| compound | symmetry | case | method | result |
|---|---|---|---|---|
| BaSrRu2O6 | Imm2 | at 5 GPa | PBEsol | longest distance from O to its first shell of neighbours 1.977 Å; change in volume -2.524 % |
| Ga₂O₆ScY | P2₁/c, no. 14 | (001) plane strained biaxially by -1% | PBEsol | longest distance from O to its first shell of neighbours 2.238 Å; strain normal to the (001) plane 1.321 % |
| C₂Li₃NaO₆ | C2/m, no. 12 | under 4 GPa pressure | PBE | longest distance from O to its first shell of neighbours 1.303 Å; change in volume -15.53 % |
| TaNbV2O10 | Amm2 | - | PBE | longest distance from O to its first shell of neighbours 1.953 Å |
| HfO₈Ti₂Zr | Pm, no. 6 | (001) plane strained biaxially by -1% | PBE | longest distance from O to its first shell of neighbours 2.147 Å; strain normal to the (001) plane 1.207 % |
| zirconia | Pca2₁, no. 29 | - | PBEsol | longest distance from O to its first shell of neighbours 2.251 Å |
| GeO₄Sn | Cmmm, no. 65 | (010) plane strained biaxially by -1.5% | PBE | longest distance from O to its first shell of neighbours 2.112 Å; strain normal to the (010) plane 0.368 % |
| Mg₃O₅Zn₂ | C2/m, no. 12 | -1.5% strain applied along the [001] axis | PBEsol | longest distance from O to its first shell of neighbours 2.131 Å; mean transverse strain 0.347 % |